Simulation summary

Si(111), with one H on each top Si atom, etch step (*Si)SiBr3 + Br(g) → *Si• + SiBr4(g) (Br• breaking the last Si-Si back bond; once the site has reacted with 2 HBr), 1.15 nm² cell
functional: r²SCAN+rVV10
remark: this method missed its lab check on barriers; semilocal DFT tends to lower or remove radicals' barriers; the path was followed in a higher electronic state
activation barrier (from the adsorbed state): 0.59 eV
reverse barrier (from the adsorbed products): 2.76 eV

rutile SnO<sub>2</sub> (P4<sub>2</sub>/mnm, no. 136), Ar interstitial migration, path: the lowest for long-range travel along one line, charge 0
functional: PBEsol
remark: not checked against measurements
migration barrier: 0.22 eV
migration volume (positive if pressure raises the barrier): 1.2 Å³
slope of the migration barrier with tensile biaxial strain in the (001) plane: -21 meV/%
slope of the migration barrier with tensile strain under uniaxial stress along [100] (minimum over orientations): -10 meV/%
slope of the migration barrier with tensile strain under uniaxial stress along [100] (maximum over orientations): 1 meV/%

MoCl<sub>5</sub> on a-Al<sub>2</sub>O<sub>3</sub> with 7.2 F per nm², undissociated, 0.90 molecules/nm²
functional: r²SCAN+rVV10
remark: one small patch, and a learned potential made the glass; the surface is metastable, as it has a lower form; at best metastable, as a reacted form is lower in r2SCAN+rVV10
shortest bond from adsorbate Cl to surface Al: 2.29 Å
shortest bond from adsorbate Mo to surface F: 2.26 Å
largest change in Mo-Cl bond length on adsorption: 0.405 Å

cubic MgO (Fm-3m, no. 225), vacancy–Li complex (V<sub>Mg</sub>–Li<sub>Mg</sub>), charge 0, spin 1/2, about C2v symmetry, nucleus: Mg with 6 O at 2.02 to 2.32 Å, 2.32 Å from the atom with the most spin, mean of 4 alike
functional: PBEsol on HSE06 geometries
remark: the isotropic part lacks core polarization
isotropic ²⁵Mg hyperfine coupling a: 0.64 MHz
axial ²⁵Mg hyperfine coupling b (A∥ = a + 2b): -0.16 MHz

Si<sub>0.5</sub>Ge<sub>0.5</sub>(100)-(2×1) with its dimer atoms each bearing one Cl, etch step (*Ge)SiCl3 + Cl(g) → *Ge• + SiCl4(g) (Cl• breaking the last Si-Ge back bond, from the Si side; once the site has reacted with 2 Cl2), at a site where one Si atom starts bonded to Cl at 2.07, Cl at 2.07, Cl at 2.09, Cl at 2.68, Ge at 2.55 Å, 1.22 nm² cell
functional: r²SCAN+rVV10
remark: not checked against measurements; includes the strain of a crowded layer; one random arrangement of the alloy; without the halogen atom's spin-orbit coupling
adsorption energy before reaction (negative if bound): -0.40 eV

Al3Ti (I4/mmm), free-standing 2.97 nm thick (112) film, D022 structure, 13 atomic layers
functional: r2SCAN
remark: not checked against measurements; magnetic here, unlike the bulk, perhaps spuriously
excess energy over the bulk crystal (0 K): 0.107 eV/atom
excess energy per nominal surface area (0 K): 1.62 J/m²

4H-SiC (P63mc), Ge on Si's site next to a vacancy of Si, on the hexagonal site of Si and the hexagonal site of Si, net spin 2 μB at charge 0 and 3 μB at charge -1, in a metastable form at charge 0
functional: DD-r²SCAN
remark: the same atoms are lower as another defect; may be a broken-symmetry spin state; the pair isn't bound at some charges
transition level above valence band (0/-1): 1.47 eV
transition level below conduction band (0/-1): 2.04 eV

gaseous Co(SiCl3)(CO)3
functional: r²SCAN-D4//ωB97X-D3(BJ)
energy of the triplet relative to the singlet: 61.7 kJ/mol

reaction Ru(acac)2(CO)2* + O* → Ru(CH3C(O)CHC(CH2)O)(acac)(CO)2* + OH* on Ru(0001) precovered with 5.0 O per nm², 1.59 nm² cell, acac: acetylacetonate
functional: harmonic transition-state theory on rev-vdW-DF2
remark: this method missed its lab check on clean surfaces' barriers; may be too fast, as any rise to the separated fragments isn't counted
log10 of the forward rate constant in s⁻¹ (200 °C, per site at unit coverages): 3.5
log10 of the forward rate constant in s⁻¹ (300 °C, per site at unit coverages): 5.2
log10 of the forward rate constant in s⁻¹ (400 °C, per site at unit coverages): 6.4

cubic HfN (Fm-3m, no. 225), one P atom captured by the Hf monovacancy, P adjacent to 1 N
functional: r²SCAN+rVV10 on rescaled r²SCAN geometries
remark: not checked against measurements; the small cell strains the interstitial, raising its energy
binding energy of interstitial P to the vacancy (positive if they attract, without zero-point energy): 2.59 eV
binding energy of interstitial P to the vacancy (positive if they attract, with zero-point energy from r2SCAN): 2.62 eV

bond cleavage in SiI<sub>3</sub>OH* yielding SiI<sub>3</sub>* and OH* on a hexagonal MoSi<sub>2</sub>(10-11) surface terminated by Si atoms
functional: harmonic transition-state theory on RPBE//rev-vdW-DF2
remark: the surface itself rearranges; an adsorbate has partly split
log10 of the backward rate constant in s⁻¹ (300 °C, per site at unit coverages): -2.2

a-InGaZnO (In:Ga:Zn = 3:2:1), In atom (bonded to 6 O; 3.16 Å from the defect) at interstitial H (charge -1; as H on metal; nearest metals In at 1.8 Å, In at 2.2 Å, Zn at 2.8 Å, In at 3.2 Å and Ga at 3.4 Å)
functional: LAK on r²SCAN geometries
remark: such values missed their lab check, which had only other elements; a learned potential made the glass; usually not the lowest form at this charge
quadrupole coupling C_Q of ¹¹⁵In: 155 MHz